DFT results

[MACE-MPA-0 (machine-learned potential)] In2GaAlO6 (space group Cm), +1.12% shear strain between [100] and [010]: strain energy Es = 0.301 meV atom⁻¹, σ_shear = 0.687 GPa
[BKS (force field)] orthorhombic tridymite (SiO2) (space group C2221), +0.8% uniaxial strain along [100]: strain energy Es = 0.158 meV atom⁻¹, uniaxial tensile stress (negative in compression) = 0.455 GPa
[CHGNet 0.3.0 (machine-learned potential)] HgBa2Ca2Cu3O8 (space group P4/mmm), +0.75% biaxial strain parallel to (100): strain energy Es = 0.661 meV atom⁻¹, average in-plane normal stress (+ tensile, − compressive) = 0.853 GPa
[PBE+D3(BJ)] trigonal Se (space group P3221), -1.6% biaxial strain in the (0001) plane: strain energy Es = 1.423 meV atom⁻¹, average in-plane normal stress (+ tensile, − compressive) = -0.547 GPa
[CHGNet 0.3.0 (machine-learned potential)] vanadium oxide (V6O13) (space group C2/m), -1% biaxial strain parallel to (001): strain energy Es = 2.034 meV atom⁻¹, average in-plane normal stress (+ tensile, − compressive) = -2.651 GPa
[PET-OMat-S (machine-learned potential)] NiGa2O4 (space group R3m), +2.25% uniaxial strain along [0001]: strain energy Es = 3.839 meV atom⁻¹, uniaxial tensile stress (negative in compression) = 5.187 GPa
[SevenNet-l3i5 (machine-learned potential)] Pt2GeSi (space group Pmn21), -0.5% biaxial strain parallel to (010): strain energy Es = 0.259 meV atom⁻¹, average in-plane normal stress (+ tensile, − compressive) = -0.537 GPa
[PET-OMat-S (machine-learned potential)] intermetallic Fe3CoPt4 (space group C2/m), under uniaxial strain of +1% in the [001] direction, other dimensions fixed: strain energy Es = 1.451 meV atom⁻¹, uniaxial tensile stress (negative in compression) = 3.280 GPa
[DFT-PBEsol] intermetallic CaTaFe4 (space group F-43m), +3% biaxial strain parallel to (001) (remark: doubtful): strain energy Es = 13.11 meV atom⁻¹
[PBE+D3] magnesium zinc oxide (MgZnO2) (space group R-3m), (0001)-plane biaxial strain: +2.4%, cell clamped out of plane: strain energy Es = 12.82 meV atom⁻¹, average in-plane normal stress (+ tensile, − compressive) = 8.229 GPa
[DFT-r2SCAN] tetragonal perovskite BaTiO3, +0.5% biaxial strain parallel to (100): strain energy Es = 0.458 meV atom⁻¹, average in-plane normal stress (+ tensile, − compressive) = 1.092 GPa
[PET-OMAD-S+D3(BJ) (machine-learned potential)] 2H-WSe2 (space group P63/mmc), -2% biaxial strain parallel to (0001): strain energy Es = 12.58 meV atom⁻¹, average in-plane normal stress (+ tensile, − compressive) = -5.454 GPa
[DFT-PBEsol] hafnium titanium oxide (HfTiO4) (space group Pmn21), under uniaxial strain of +3% in the [010] direction, other dimensions fixed: strain energy Es = 8.522 meV atom⁻¹, uniaxial tensile stress (negative in compression) = 5.218 GPa
[PET-MAD-S 1.6 (machine-learned potential)] nitratine (NaNO3), -2% biaxial strain parallel to (0001): strain energy Es = 2.313 meV atom⁻¹, average in-plane normal stress (+ tensile, − compressive) = -1.574 GPa
[SevenNet-l3i5 (machine-learned potential)] CoAl7 (space group Pmmm), +1% biaxial strain in the (001) plane (remark: doubtful: it relaxed to a cell whose proportions differ from the given one's by over 8%): strain energy Es = 0.645 meV atom⁻¹, average in-plane normal stress (+ tensile, − compressive) = 0.679 GPa
[GFN1-xTB (tight binding)] In6PAs4Sb (space group P3m1), ε_[0001] = +1.2%, uniaxial: strain energy Es = 0.717 meV atom⁻¹, uniaxial tensile stress (negative in compression) = 0.683 GPa
[PET-OMAD-S+D3(BJ) (machine-learned potential)] Sc5In2GaN8 (space group Cm), -0.75% uniaxial strain along [100]: strain energy Es = 0.669 meV atom⁻¹, uniaxial tensile stress (negative in compression) = -2.587 GPa
[DFT-PBEsol] SnSiO4 (space group Cmmm), -2% biaxial strain parallel to (001): strain energy Es = 11.52 meV atom⁻¹, average in-plane normal stress (+ tensile, − compressive) = -9.101 GPa
[Stillinger-Weber (force field)] Cd2Hg2Se3Te (space group Pm), sheared by +6.75% between the [100] and [001] axes: strain energy Es = 8.491 meV atom⁻¹, σ_shear = 1.375 GPa
[PET-MAD-S 1.6 (machine-learned potential)] tungsten molybdenum oxide (W3MoO12) (space group Pmm2), +0.8% biaxial strain parallel to (001): strain energy Es = 2.065 meV atom⁻¹, average in-plane normal stress (+ tensile, − compressive) = 2.976 GPa
[Stillinger-Weber (force field)] hexagonal ZnS, under uniaxial strain of +2.4% in the [11-20] direction, other dimensions fixed: strain energy Es = 3.588 meV atom⁻¹, uniaxial tensile stress (negative in compression) = 2.462 GPa
[PET-MAD-S 1.6 (machine-learned potential)] RhPtAl2 (space group P4/mmm), -0.75% biaxial strain in the (001) plane: strain energy Es = 0.937 meV atom⁻¹, average in-plane normal stress (+ tensile, − compressive) = -1.330 GPa
[PET-MAD-S 1.6 (machine-learned potential)] ZrTiSe2Te2, freestanding sheet, under an in-plane biaxial strain of +3%: strain energy Es = 15.31 meV atom⁻¹, mean normal membrane stress (tension positive) = 1.844 N/m
[MACE-MPA-0+D3(BJ) (machine-learned potential)] CsSb2Se4 (space group P-1), (001)-plane biaxial strain: +3%, cell clamped out of plane: strain energy Es = 7.877 meV atom⁻¹, average in-plane normal stress (+ tensile, − compressive) = 1.230 GPa